First-principles data

Task: estimate the r2SCAN result for Hf3SnC (Cmcm).
Answer: reflectance (450 nm) 41 %, reflectance (550 nm) 45 %, reflectance (633 nm) 48 % and reflectance (650 nm) 49 %

Q: What does r2SCAN+rVV10 give for RhPd2Te6 (P-31m)?
A: The reflectance (450 nm) is 67 %, the reflectance (550 nm) is 64 %, the reflectance (633 nm) is 65 % and the reflectance (650 nm) is 65 %.

Task: estimate the r2SCAN result for Au2Pd4La3 (C2/m).
Answer: reflectance (450 nm) 47 %, reflectance (550 nm) 45 %, reflectance (633 nm) 44 % and reflectance (650 nm) 44 %

Q: What does r2SCAN give for MgAg8In2 (C2/m)?
A: The reflectance (450 nm) is 72 %, the reflectance (550 nm) is 75 %, the reflectance (633 nm) is 76 % and the reflectance (650 nm) is 77 %.

Task: estimate the r2SCAN result for Sn3CuPd4Sr2 (P-4m2).
Answer: reflectance (450 nm) 47 %, reflectance (550 nm) 52 %, reflectance (633 nm) 64 % and reflectance (650 nm) 66 %

Task: estimate the r2SCAN result for PtPd8Ba3 (R-3m).
Answer: reflectance (450 nm) 50 %, reflectance (550 nm) 51 %, reflectance (633 nm) 51 % and reflectance (650 nm) 51 %

Q: What does r2SCAN give for La2Pd4SnSi3 (P-4m2)?
A: The reflectance (450 nm) is 43 %, the reflectance (550 nm) is 52 %, the reflectance (633 nm) is 52 % and the reflectance (650 nm) is 53 %.

Task: estimate the r2SCAN result for Ir4RhCa2B4 (Fmmm).
Answer: reflectance (450 nm) 43 %, reflectance (550 nm) 48 %, reflectance (633 nm) 49 % and reflectance (650 nm) 49 %

Task: estimate the r2SCAN result for Pd3Sr5 (I4/mcm).
Answer: reflectance (450 nm) 48 %, reflectance (550 nm) 48 %, reflectance (633 nm) 53 % and reflectance (650 nm) 54 %

Q: What does r2SCAN+rVV10 give for PtSr2As3 (Fmmm)?
A: The reflectance (450 nm) is 45 %, the reflectance (550 nm) is 42 %, the reflectance (633 nm) is 38 % and the reflectance (650 nm) is 37 %.

Q: What does r2SCAN+rVV10 give for PtBaP (P2_1/c)?
A: The reflectance (450 nm) is 35 %, the reflectance (550 nm) is 40 %, the reflectance (633 nm) is 46 % and the reflectance (650 nm) is 46 %.

Task: estimate the r2SCAN result for InPdZr6 (I4/mmm).
Answer: reflectance (450 nm) 51 %, reflectance (550 nm) 63 %, reflectance (633 nm) 63 % and reflectance (650 nm) 63 %

Q: What does r2SCAN give for Sn3CuPt4Ca2 (P-4m2)?
A: The reflectance (450 nm) is 44 %, the reflectance (550 nm) is 56 %, the reflectance (633 nm) is 63 % and the reflectance (650 nm) is 64 %.

Task: estimate the r2SCAN result for AlMoTi2 (Fm-3m).
Answer: reflectance (450 nm) 54 %, reflectance (550 nm) 54 %, reflectance (633 nm) 55 % and reflectance (650 nm) 56 %

Task: estimate the r2SCAN+rVV10 result for LaCaN (P4/nmm).
Answer: reflectance (450 nm) 20 %, reflectance (550 nm) 21 %, reflectance (633 nm) 43 % and reflectance (650 nm) 47 %

Task: estimate the r2SCAN result for Pd5YGe (P4/mmm).
Answer: reflectance (450 nm) 57 %, reflectance (550 nm) 58 %, reflectance (633 nm) 55 % and reflectance (650 nm) 55 %